Within the spin-polarised Bethe-Salpeter equation (on G0W0's levels from HSE06), nickel(II) niobate (NiNb$_2$O$_6$) [No. 136] is found to have a lowest d–d excitation energy from the Bethe–Salpeter equation of 0.71 eV.
Sr$_6$Y$_2$Al$_4$O$_{15}$ [No. 5] was studied in r²SCAN, where its lattice thermal conductivity κ$_a$ at room temperature from r2SCAN BTE calculations equals 1.22 W m⁻¹ K⁻¹, its r2SCAN lattice thermal conductivity κ$_L$ in the b direction at room temperature from the phonon Boltzmann equation equals 1.07 W m⁻¹ K⁻¹, its c-axis lattice thermal conductivity at room temperature from the Boltzmann transport equation with r2SCAN equals 1.14 W m⁻¹ K⁻¹, its thermal-conductivity-weighted median phonon mean free path at room temperature from r2SCAN BTE calculations equals 4.1 nm, its Tr(κ$_L$)/3 of the isotopically pure material at room temperature (BTE, r2SCAN functional) equals 1.15 W m⁻¹ K⁻¹ and its four-phonon contribution to the total scattering rate of heat-carrying phonons at room temperature (BTE, r2SCAN) equals 20.7 %.
Within Boltzmann equation in the hybrid HSE06, scheelite-type CaZnF$_4$ (temperature: 300) is found to have an average κ$_L$ at room temperature (HSE06, BTE) of 2.34 W m⁻¹ K⁻¹, a min. principal κ$_L$ (300 K, BTE, HSE06) of 2.01 W m⁻¹ K⁻¹, a lattice thermal conductivity anisotropy ratio κ$_{max}$/κ$_{min}$ at room temperature (BTE, HSE06) of 1.25, an average phonon broadening relative to mode frequency at room temperature from the BTE with the HSE06 hybrid functional of 4.82 % and a fractional contribution of the wave-like channel to κ$_{ph}$ at room temperature (BTE, HSE06 force constants) of 24.24 %.
HgZn$_2$S$_3$ [No. 43] was studied in r2SCAN+rVV10, where its crystal density equals 5.59 g/cc, its signed distance to the hull of all other phases (positive above) equals 22 meV atom⁻¹ and its atomisation energy per atom equals 2.93 eV/atom.
TbFeB [No. 62] was studied in r²SCAN, where its cell volume per atom equals 15.5 Å^3/atom.
Within r2SCAN+rVV10, without spin-orbit coupling, over all directions, ScInSe$_3$ [No. 36] is found to have a CBM effective mass of 0.50 m0.
Ga$_2$Ge$_4$O$_{10}$(O$_2$) [No. 2] (temperature: 300, grain: 20) was studied in Boltzmann equation in PET-OMAD, on a structure that the potential relaxed and DFT didn't, where its MLIP-BTE mean free path Λ$_{50}$ at 50% thermal conductivity accumulation at room temperature equals 17.2 nm and its κ$_l$,avg (grain size 20 nm, 300 K, MLIP-BTE) equals 2.08 W m⁻¹ K⁻¹.
Within r²SCAN, barium copper tin selenide (BaCu$_2$SnSe$_4$) [No. 152] is found to have a K$_0$ of 48 GPa.
InAsS$_3$ [No. 36] was studied in HSEsol, where its E$_{form}$ equals -0.39 eV/atom.
Within r2SCAN+rVV10, AgCdAlTe$_3$ [No. 20] is found to have an E$_{form}$ of -0.43 eV/atom.
Cu3Au-type ScPt$_3$ was studied in r²SCAN, where its crystal density equals 16.63 g/cc, its signed distance to the hull of all other phases (positive above) equals -134 meV atom⁻¹, its atomisation energy per atom equals 6.39 eV/atom and its total DOS at the Fermi energy equals 0.73 per eV per atom.
Within r²SCAN, Ca$_2$GaGeN [No. 11] is found to have an E$_{form}$ of -0.85 eV/atom.
W$_2$Si [No. 140] was studied in r²SCAN, where its shear modulus equals 145 GPa and its modulus of elasticity in tension equals 375 GPa.
Within r²SCAN, MgAl2O4 spinel [Fd-3m] is found to have a r2SCAN-BTE phonon thermal conductivity at room temperature, maximised over all directions of 35.72 W m⁻¹ K⁻¹.
Within HSE06+D3, CuPt-ordered InGaP$_2$ [No. 160] is found to have a low-frequency dielectric constant of 11.3.
Sr2IrO5 [Pnma] was studied in r²SCAN, where its E$_{form}$ equals -2.06 eV/atom.